amorphous form of Ga2O3, Ga atom (neighbours O at 1.84, 1.86, 1.86, 1.94 and 2.10 Å; nearest metal Ga at 2.87 Å; 4.7 Å from the defect) at an O vacancy holding one H (charge 0; as H on metal; the missing O was bonded to 3 Ga; nearest metals Ga at 1.4 Å, Ga at 1.8 Å, Ga at 2.6 Å, Ga at 3.4 Å and Ga at 3.5 Å) by LAK on r2SCAN geometries (remark: a learned potential made the glass; this form is never the stable one in HSE06) → s contribution to the local spin moment in the PAW sphere 0.003 electrons, spin-up minus spin-down p occupancy of the atom's PAW sphere 0.004 electrons, d spin density integrated over the atom's PAW sphere 0.001 electrons
amorphous form of InGaZnO4, O atom (neighbours Zn at 1.92 Å (which has 4 O), Zn at 2.05 Å (5 O), In at 2.10 Å (4 O), In at 2.36 Å (6 O); 2.94 Å from the defect) at an O vacancy (charge +1; the missing O was bonded to 2 In, 1 Ga and 1 Zn; nearest metals Zn at 2.2 Å, In at 2.2 Å, In at 2.4 Å, Ga at 2.8 Å and Zn at 3.2 Å) by LAK on r2SCAN geometries (remark: a learned potential made the glass; it may ionize in a larger cell; this form is never the stable one in HSE06) → s contribution to the local spin moment in the PAW sphere 0.007 electrons, spin-up minus spin-down p occupancy of the atom's PAW sphere 0.063 electrons
gallium zinc oxide (amorphous, 1 Ga per 5 Zn), O atom (neighbours Zn at 1.96 Å (which has 4 O), Zn at 2.01 Å (4 O), Zn at 2.06 Å (4 O), Zn at 2.08 Å (4 O); 2.47 Å from the defect) with the most spin in its sphere at interstitial H (charge 0; as H on metal; nearest metals Zn at 1.7 Å, Zn at 1.8 Å, Zn at 3.0 Å, Zn at 3.2 Å and Zn at 3.3 Å) by HSE06 on r2SCAN geometries (remark: a learned potential made the glass; this form is never the stable one in HSE06) → s contribution to the local spin moment in the PAW sphere 0.006 electrons, spin-up minus spin-down p occupancy of the atom's PAW sphere 0.194 electrons
a-InGaZnO (In:Ga:Zn = 1:1:2), Ga atom (neighbours O at 1.79, 1.81 and 1.82 Å; nearest metal In at 2.85 Å; 1.85 Å from the defect) with the most spin in its sphere at an O vacancy (charge +1; the missing O was bonded to 1 In and 2 Ga; nearest metals Ga at 1.8 Å, In at 2.3 Å, Ga at 3.0 Å, Zn at 3.1 Å and Ga at 3.4 Å) by LAK on r2SCAN geometries (remark: a learned potential made the glass; it may ionize in a larger cell; this form is never the stable one in HSE06) → s contribution to the local spin moment in the PAW sphere 0.058 electrons, spin-up minus spin-down p occupancy of the atom's PAW sphere 0.067 electrons, d spin density integrated over the atom's PAW sphere 0.011 electrons
a-InGaZnO (In:Ga:Zn = 2:1:2), H atom (neighbours Zn at 1.74 Å (which has 4 O), Zn at 1.95 Å (4 O); nearest O at 2.37 and 2.44 Å) with the most spin in its sphere at interstitial H (charge 0; as H on metal; nearest metals Zn at 1.7 Å, Zn at 2.0 Å, In at 3.1 Å, Ga at 3.1 Å and Zn at 3.3 Å) by LAK on r2SCAN geometries (remark: a learned potential made the glass; the structure isn't a minimum in HSE06; this form is never the stable one in HSE06) → s contribution to the local spin moment in the PAW sphere 0.187 electrons
amorphous In-Zn oxide (In:Zn = 1:2), In atom (neighbours O at 2.07, 2.07, 2.09 and 2.14 Å; nearest metal Zn at 3.12 Å; 2.29 Å from the defect) at an O vacancy (charge +1; the missing O was bonded to 2 In and 1 Zn; nearest metals Zn at 1.7 Å, In at 1.8 Å, In at 2.3 Å, In at 3.3 Å and Zn at 3.6 Å) by r²SCAN (remark: a learned potential made the glass; this form is never the stable one in HSE06) → s contribution to the local spin moment in the PAW sphere 0.002 electrons, spin-up minus spin-down p occupancy of the atom's PAW sphere 0.001 electrons, d spin density integrated over the atom's PAW sphere 0.002 electrons
a-InGaZnO (In:Ga:Zn = 1:3:6), Zn atom (neighbours O at 1.93, 1.98, 2.01 and 2.33 Å; nearest metal Zn at 2.73 Å; 3.74 Å from the defect) at an O vacancy (charge +1; the missing O was bonded to 2 Ga and 1 Zn; nearest metals Ga at 1.7 Å, Zn at 2.6 Å, Zn at 3.1 Å, Ga at 3.2 Å and Zn at 3.5 Å) by LAK on r2SCAN geometries (remark: a learned potential made the glass; this form is never the stable one in HSE06) → s contribution to the local spin moment in the PAW sphere 0.002 electrons, spin-up minus spin-down p occupancy of the atom's PAW sphere 0.000 electrons, d spin density integrated over the atom's PAW sphere 0.000 electrons
a-InGaZnO (In:Ga:Zn = 1:1:4), Ga atom (neighbours O at 1.82, 1.86 and 1.90 Å; nearest metal In at 3.02 Å; 1.74 Å from the defect) with the most spin in its sphere at an O vacancy (charge +1; the missing O was bonded to 1 In, 1 Ga and 1 Zn; nearest metals Ga at 1.7 Å, In at 2.1 Å, Zn at 2.4 Å, In at 3.5 Å and In at 3.5 Å) by LAK on r2SCAN geometries (remark: a learned potential made the glass; it may ionize in a larger cell; this form is never the stable one in HSE06) → s contribution to the local spin moment in the PAW sphere 0.089 electrons, spin-up minus spin-down p occupancy of the atom's PAW sphere 0.080 electrons, d spin density integrated over the atom's PAW sphere 0.013 electrons
indium zinc oxide (amorphous, 1 In per 3 Zn), In atom (neighbours O at 2.09, 2.14, 2.20, 2.21 and 2.41 Å; nearest metal Zn at 3.12 Å; 2.09 Å from the defect) at an O vacancy (charge +1; the missing O was bonded to 2 In and 2 Zn; nearest metals Zn at 1.8 Å, In at 2.1 Å, Zn at 2.2 Å, In at 2.9 Å and Zn at 3.0 Å) by r²SCAN (remark: a learned potential made the glass; it may ionize in a larger cell; this form is never the stable one in HSE06) → s contribution to the local spin moment in the PAW sphere 0.038 electrons, spin-up minus spin-down p occupancy of the atom's PAW sphere 0.030 electrons, d spin density integrated over the atom's PAW sphere 0.009 electrons
indium zinc oxide (amorphous, 2 In per 1 Zn), O atom (neighbours Zn at 1.96 Å (which has 4 O), Zn at 1.97 Å (3 O), In at 2.19 Å (6 O), In at 2.41 Å (6 O); 3.52 Å from the defect) at an O vacancy (charge +1; the missing O was bonded to 1 In and 2 Zn; nearest metals Zn at 1.8 Å, In at 2.1 Å, Zn at 2.5 Å, In at 3.5 Å and In at 3.5 Å) by HSE06 on r2SCAN geometries (remark: a learned potential made the glass; this form is never the stable one in HSE06) → s contribution to the local spin moment in the PAW sphere 0.004 electrons, spin-up minus spin-down p occupancy of the atom's PAW sphere 0.046 electrons
amorphous In-Ga oxide (In:Ga = 1:5), Ga atom (neighbours O at 1.84, 1.87, 1.90 and 1.98 Å; nearest metal In at 2.96 Å; 4.84 Å from the defect) at an O vacancy holding one H (charge 0; as H on metal; the missing O was bonded to 3 Ga; nearest metals Ga at 1.6 Å, Ga at 1.9 Å, Ga at 2.3 Å, Ga at 3.4 Å and Ga at 3.6 Å) by HSE06 on r2SCAN geometries (remark: a learned potential made the glass; this form is never the stable one in HSE06) → s contribution to the local spin moment in the PAW sphere 0.005 electrons, spin-up minus spin-down p occupancy of the atom's PAW sphere 0.006 electrons, d spin density integrated over the atom's PAW sphere 0.005 electrons
a-InGaZnO (In:Ga:Zn = 4:2:3), In atom (neighbours O at 2.04, 2.08, 2.10, 2.11 and 2.25 Å; nearest metal Zn at 3.11 Å; 5.04 Å from the defect) at an O vacancy (charge +1; the missing O was bonded to 1 In, 1 Ga and 1 Zn; nearest metals Ga at 1.9 Å, Zn at 2.4 Å, In at 2.5 Å, Zn at 2.9 Å and In at 3.5 Å) by LAK on r2SCAN geometries (remark: a learned potential made the glass; it may ionize in a larger cell; this form is never the stable one in HSE06) → s contribution to the local spin moment in the PAW sphere 0.004 electrons, spin-up minus spin-down p occupancy of the atom's PAW sphere 0.002 electrons, d spin density integrated over the atom's PAW sphere 0.001 electrons
a-InGaZnO (In:Ga:Zn = 2:1:1), In atom (neighbours O at 2.10, 2.24, 2.26, 2.27, 2.31 and 2.35 Å; nearest metal Ga at 3.10 Å; 4.53 Å from the defect) at an O vacancy (charge +1; the missing O was bonded to 2 In and 1 Ga; nearest metals In at 2.0 Å, In at 2.1 Å, Ga at 2.8 Å, Zn at 3.7 Å and Ga at 3.8 Å) by HSE06 on r2SCAN geometries (remark: a learned potential made the glass; this form is never the stable one in HSE06) → s contribution to the local spin moment in the PAW sphere 0.001 electrons, spin-up minus spin-down p occupancy of the atom's PAW sphere 0.000 electrons, d spin density integrated over the atom's PAW sphere 0.000 electrons
a-InGaZnO (In:Ga:Zn = 2:1:3), In atom (neighbours O at 2.12, 2.21, 2.22, 2.23, 2.29 and 2.31 Å; nearest metal Zn at 3.06 Å; 3.09 Å from the defect) at interstitial H (charge 0; as H on metal; nearest metals Zn at 1.7 Å, In at 2.0 Å, Zn at 2.8 Å, Zn at 2.9 Å and Zn at 3.0 Å) by r²SCAN (remark: a learned potential made the glass; the structure isn't a minimum in HSE06; this form is never the stable one in HSE06) → s contribution to the local spin moment in the PAW sphere -0.001 electrons, spin-up minus spin-down p occupancy of the atom's PAW sphere -0.002 electrons, d spin density integrated over the atom's PAW sphere 0.000 electrons
a-InGaZnO (In:Ga:Zn = 3:1:2), O atom (neighbours In at 2.14 Å (which has 6 O), In at 2.17 Å (4 O), Zn at 2.20 Å (5 O), In at 2.21 Å (6 O); 3.76 Å from the defect) at an O vacancy holding one H (charge 0; as H on metal; the missing O was bonded to 3 In and 1 Ga; nearest metals In at 2.0 Å, Ga at 2.1 Å, In at 2.2 Å, In at 2.3 Å and Zn at 3.2 Å) by r²SCAN (remark: a learned potential made the glass; it may ionize in a larger cell; this form is never the stable one in HSE06) → s contribution to the local spin moment in the PAW sphere 0.004 electrons, spin-up minus spin-down p occupancy of the atom's PAW sphere 0.047 electrons
a-InGaZnO (In:Ga:Zn = 3:1:1), In atom (neighbours O at 2.07, 2.11, 2.13, 2.16 and 2.22 Å; nearest metal In at 3.25 Å; 3.79 Å from the defect) at an O vacancy (charge +1; the missing O was bonded to 1 In and 3 Zn; nearest metals In at 2.1 Å, Zn at 2.2 Å, Zn at 2.5 Å, Zn at 2.7 Å and Zn at 3.3 Å) by LAK on r2SCAN geometries (remark: a learned potential made the glass; it may ionize in a larger cell; this form is never the stable one in HSE06) → s contribution to the local spin moment in the PAW sphere 0.005 electrons, spin-up minus spin-down p occupancy of the atom's PAW sphere 0.001 electrons, d spin density integrated over the atom's PAW sphere 0.000 electrons